Calculated properties

crystal & space group & theory & reflectance (450 nm) [%] & reflectance (550 nm) [%] & reflectance (633 nm) [%] & reflectance (650 nm) [%] \\
\hline
orthorhombic MgPt$_2$Al$_2$ & Pmmn, orthorhombic & r2SCAN meta-GGA & 48 & 63 & 70 & 71 \\
CaRhPt2B & P4/mmm & r2SCAN meta-GGA & 60 & 61 & 59 & 59 \\
hexagonal Zr$_3$Ti$_3$Ge$_2$Si & P-62m, hexagonal & r2SCAN meta-GGA & 40 & 50 & 57 & 58 \\
orthorhombic Pd$_6$CuSe$_2$ & Fmmm, orthorhombic & r2SCAN meta-GGA & 52 & 57 & 59 & 60 \\
rhombohedral Pt$_2$CuAg & R-3m, rhombohedral & r2SCAN meta-GGA & 57 & 61 & 65 & 66 \\
orthorhombic YRuIn$_4$ & Pmma, orthorhombic & r2SCAN meta-GGA & 50 & 55 & 58 & 58 \\
hexagonal NbCu$_2$ & P6/mmm, hexagonal & r2SCAN meta-GGA & 64 & 65 & 66 & 66 \\
rhombohedral As$_8$Te$_9$ & R-3m, rhombohedral & r2SCAN+rVV10 & 81 & 79 & 76 & 75 \\
orthorhombic Ag$_3$InGa$_2$ & Pmmn, orthorhombic & r2SCAN meta-GGA & 76 & 75 & 75 & 75 \\
tetragonal HfNi$_4$Al$_3$ & P4/mmm, tetragonal & r2SCAN meta-GGA & 46 & 44 & 43 & 43 \\
orthorhombic Mg$_2$RuIn & Immm, orthorhombic & r2SCAN meta-GGA & 45 & 39 & 41 & 42 \\
tetragonal La$_4$YIn$_5$ & P4/mmm, tetragonal & r2SCAN meta-GGA & 59 & 61 & 59 & 60 \\
orthorhombic La$_5$As$_4$Te & Immm, orthorhombic & r2SCAN+rVV10 & 33 & 32 & 34 & 34 \\
orthorhombic Sc$_2$RuPdGa$_4$ & Amm2, orthorhombic & r2SCAN meta-GGA & 51 & 46 & 52 & 53 \\
orthorhombic Mg$_5$Ag$_2$In$_2$ & Cmce, orthorhombic & r2SCAN meta-GGA & 85 & 85 & 85 & 84 \\
cubic La$_4$RuIn & F-43m, cubic & r2SCAN meta-GGA & 58 & 59 & 60 & 59 \\
hexagonal ordered Mn$_2$Ga$_{0.5}$Al$_{0.5}$C & P-6m2, hexagonal & r2SCAN meta-GGA & 46 & 57 & 53 & 52 \\
hexagonal Ti$_4$CuSnN$_2$ & P-6m2, hexagonal & r2SCAN meta-GGA & 53 & 54 & 50 & 50 \\
tetragonal Ca$_5$Pd$_2$Au & I4/mcm, tetragonal & r2SCAN meta-GGA & 49 & 60 & 64 & 64 \\
tetragonal CaCuAuP & P4/nmm, tetragonal & r2SCAN meta-GGA & 35 & 42 & 42 & 44 \\
orthorhombic Y$_3$Pt$_2$Ge$_3$ & Cmcm, orthorhombic & r2SCAN meta-GGA & 45 & 45 & 49 & 49 \\
Zr4C2S & R-3m & r2SCAN meta-GGA & 37 & 37 & 46 & 48 \\
monoclinic Ca$_2$Ir$_2$GaSn$_3$ & Cm, monoclinic & r2SCAN meta-GGA & 43 & 45 & 48 & 50 \\
orthorhombic YSc$_2$Cu$_4$Si$_4$ & Immm, orthorhombic & r2SCAN meta-GGA & 50 & 51 & 50 & 50 \\
tetragonal Zn$_2$GaSiAs$_4$ & I-42m, tetragonal & r2SCAN meta-GGA & 31 & 24 & 18 & 17 \\
γ-FeSi$_2$ & - & r2SCAN meta-GGA & 24 & 56 & 71 & 72 \\
orthorhombic BaCa$_2$PdO$_5$ & Immm, orthorhombic & r2SCAN meta-GGA & 21 & 15 & 19 & 21 \\
monoclinic KPd$_2$P$_2$ & C2/m, monoclinic & r2SCAN meta-GGA & 41 & 41 & 36 & 34 \\
CaCuZn11 & C2/m & r2SCAN meta-GGA & 72 & 71 & 71 & 71 \\
L12 HfRh$_3$ & - & r2SCAN meta-GGA & 54 & 49 & 69 & 70 \\
V5MoRu4 & P4/mmm & r2SCAN meta-GGA & 63 & 60 & 61 & 61 \\
orthorhombic Sc$_2$ZrPd$_4$Si$_4$ & Immm, orthorhombic & r2SCAN meta-GGA & 46 & 48 & 50 & 50 \\